BEEF-vdW on rev-vdW-DF2 geometries predicts that an ordered monolayer of the carboxylic acid C3H6O2 (R-COOH → RCOO* + H*, R = ethyl, H* on a surface anion) on bare anatase TiO2(101) slab (2.58 molecules per nm², 1 per cell) (remark: not checked against measurements) has an energy of reaction per attached molecule starting from the unfunctionalised substrate and the gas (negative if downhill) of -0.97 eV.
rev-vdW-DF2 predicts that an ordered monolayer of the carboxylic acid C11H5F17O2 (R-COOH → RCOO* + H*, R = 1H,1H,2H,2H-perfluorodecyl, H* on a surface anion) on pristine m-WO3(001) (3.69 molecules per nm², 2 per cell) (remark: not checked against measurements; protons moved, so the layer isn't quite the equation's product) has an energy of reaction per attached molecule starting from the unfunctionalised substrate and the gas (negative if downhill) of -1.99 eV and an area-normalized reaction energy with respect to the uncoated substrate and the vapor (negative values favorable) of -7.4 eV/nm².
optB88-vdW on rev-vdW-DF2 geometries predicts that an ordered monolayer of the phosphonic acid C12H27O3P (R-PO(OH)2 → RPO3* + H2, R = dodecyl) on bare TiN(100) (4.48 molecules per nm², 2 per cell) (remark: not checked against measurements) has an energy of reaction per attached molecule starting from the unfunctionalised substrate and the gas (negative if downhill) of -4.14 eV.
r2SCAN+rVV10 on rev-vdW-DF2 geometries predicts that an ordered monolayer of the carboxylic acid C11H5F17O2 (R-COOH → RCOO* + H*, R = 1H,1H,2H,2H-perfluorodecyl, H* on a surface anion) on clean alpha-Al2O3 (0001) (2.04 molecules per nm², 2 per cell) (remark: not checked against measurements; a surface atom has sunk, which raises the work function, and another form may be as low) has an energy of reaction per attached molecule starting from the unfunctionalised substrate and the gas (negative if downhill) of -3.42 eV.
r2SCAN+rVV10 on rev-vdW-DF2 geometries predicts that an ordered monolayer of the amine C4H11N (R-NH2 → RNH2*, R = butyl) on bare Cu(111) (5.21 molecules per nm², 2 per cell) (remark: not checked against measurements; not every molecule is bonded to the surface) has an energy of reaction per attached molecule starting from the unfunctionalised substrate and the gas (negative if downhill) of -0.93 eV.
rev-vdW-DF2 gives an ordered monolayer of the thiol C6H6S (R-SH → RS* + ½ H2, R = phenyl) on adsorbate-free Ru(0001) surface (3.97 molecules per nm², 2 per cell) (remark: not checked against measurements) an energy of reaction per attached molecule starting from the unfunctionalised substrate and the gas (negative if downhill) of -2.45 eV, an area-normalized reaction energy with respect to the uncoated substrate and the vapor (negative values favorable) of -9.7 eV/nm² and a substrate work function before coating of 5.36 eV.
BEEF-vdW on rev-vdW-DF2 geometries predicts that an ordered monolayer of the carboxylic acid C12H24O2 (R-COOH → RCOO* + ½ H2, R = undecyl) on adsorbate-free Mo(110) surface (4.09 molecules per nm², 2 per cell) (remark: not checked against measurements; a carboxylate has bent over, and binds through its carbon too) has an energy of reaction per attached molecule starting from the unfunctionalised substrate and the gas (negative if downhill) of -2.35 eV.
BEEF-vdW on rev-vdW-DF2 geometries predicts that an ordered monolayer of the amine C6H7N (R-NH2 → RNH2*, R = phenyl) on pristine m-HfO2(001) (3.79 molecules per nm², 2 per cell) (remark: not checked against measurements) has an energy of reaction per attached molecule starting from the unfunctionalised substrate and the gas (negative if downhill) of -1.25 eV.
BEEF-vdW on rev-vdW-DF2 geometries predicts that an ordered monolayer of the sulfonic acid C12H26O3S (R-SO3H → RSO3* + H*, R = dodecyl, H* on a surface anion) on unmodified Cu2O (111) surface (4.84 molecules per nm², 3 per cell) (remark: not checked against measurements; a non-stoichiometric surface may be more stable; not every molecule is bonded to the surface; protons moved, so the layer isn't quite the equation's product; includes a rearrangement of the surface) has an energy of reaction per attached molecule starting from the unfunctionalised substrate and the gas (negative if downhill) of -1.99 eV.
r2SCAN+rVV10 on rev-vdW-DF2 geometries gives an ordered monolayer of the alkyne C12H5F17 (Si-H* + R-C≡CH → Si-CH=CHR*, R = 1H,1H,2H,2H-perfluorodecyl) on (111) face of Si with one Si–H bond per top-layer atom (3.13 molecules per nm², 2 per cell) (remark: not checked against measurements) an energy of reaction per attached molecule starting from the unfunctionalised substrate and the gas (negative if downhill) of -2.96 eV.
optB88-vdW on rev-vdW-DF2 geometries gives an ordered monolayer of the phosphonic acid C11H23O3P (R-PO(OH)2 → RPO3H* + ½ H2, R = undec-10-enyl) on bare Co(0001) (3.81 molecules per nm², 1 per cell) (remark: not checked against measurements) an energy of reaction per attached molecule starting from the unfunctionalised substrate and the gas (negative if downhill) of -2.91 eV.
BEEF-vdW on rev-vdW-DF2 geometries gives an ordered monolayer of the aminosilane C15H35NSi (O-H* + R-SiMe2(NMe2) → O-SiMe2R* + HNMe2, R = undecyl) on α-quartz SiO2(0001) with 9.7 geminal silanols per nm² (1.95 molecules per nm², 2 per cell) (remark: not checked against measurements) an energy of reaction per attached molecule starting from the unfunctionalised substrate and the gas (negative if downhill) of -1.22 eV.
BEEF-vdW on rev-vdW-DF2 geometries predicts that an ordered monolayer of the carboxylic acid C19H38O2 (R-COOH → RCOO* + ½ H2, R = octadecyl) on bare W(110) (3.54 molecules per nm², 1 per cell) (remark: not checked against measurements; a carboxylate has bent over, and binds through its carbon too) has an energy of reaction per attached molecule starting from the unfunctionalised substrate and the gas (negative if downhill) of -2.87 eV.
optB88-vdW on rev-vdW-DF2 geometries predicts that an ordered monolayer of the thiol C11H24S (R-SH → RS* + ½ H2, R = undecyl) on bare Au(111) (5.49 molecules per nm², 2 per cell) (remark: not checked against measurements; without the metal adatoms that real thiolates bind; without the herringbone reconstruction) has an energy of reaction per attached molecule starting from the unfunctionalised substrate and the gas (negative if downhill) of -1.61 eV.
rev-vdW-DF2 predicts that an ordered monolayer of the thiol C12H26S (R-SH → RS* + H*, R = dodecyl, H* on a surface anion) on bare wurtzite ZnO(10-10) (3.98 molecules per nm², 2 per cell) (remark: not checked against measurements) has an energy of reaction per attached molecule starting from the unfunctionalised substrate and the gas (negative if downhill) of -2.74 eV and an area-normalized reaction energy with respect to the uncoated substrate and the vapor (negative values favorable) of -10.9 eV/nm².
optB88-vdW on rev-vdW-DF2 geometries predicts that an ordered monolayer of the phosphonic acid C10H6F17O3P (R-PO(OH)2 → RPO3H* + H*, R = 1H,1H,2H,2H-perfluorodecyl, H* on a surface anion) on pristine m-ZrO2(-111) (3.38 molecules per nm², 3 per cell) (remark: not checked against measurements; protons moved, so the layer isn't quite the equation's product) has an energy of reaction per attached molecule starting from the unfunctionalised substrate and the gas (negative if downhill) of -4.17 eV.
optB88-vdW on rev-vdW-DF2 geometries predicts that an ordered monolayer of the thiol C4H10S (R-SH → RS* + ½ H2, R = butyl) on bare Rh(111) (5.36 molecules per nm², 1 per cell) (remark: not checked against measurements) has an energy of reaction per attached molecule starting from the unfunctionalised substrate and the gas (negative if downhill) of -2.17 eV.